ordered Sn0.25Ge0.75 in Pmn2_1, (100) face, H-terminated 8.4 Å slab by LDA -> EA 3.71 eV
AsGaInN in R3m, (11-20) face, 7.2 Å thin film by r²SCAN -> specific surface energy -0.10 J m⁻²
In3Lu in Pm-3m by revPBE+D3(BJ) (remark: doubtful: it includes the strain energy of another functional's geometry) -> E_f -0.39 eV per atom
BCLa in I4mm by optB86b-vdW -> calculated Eg 0.00 eV
B2NP in R3m by HSE06@PBE -> calculated Eg 1.20 eV
Ga3P2As in I-4m2, neutral Ga vacancy (next to 4 P), 30-atom cell by LDA -> average outward displacement of the defect's nearest neighbors -0.200 Å, greatest distance moved by any host atom 0.201 Å
Mo2P4TaW in Amm2, S_{P} (next to 3 Mo, 1 Ta and 2 W), S doping level: 25% by GGA-PBE -> near-Fermi-level density of states (DOS, window half-width ≈ 0.4 eV) 0.475 states/eV per atom
VO2 in Pnma, (010) surface, 3.9 Å film by GGA-PBE -> vacuum work function 4.99 eV [experiment: VO2 (P21/c): work function = 4.81 eV]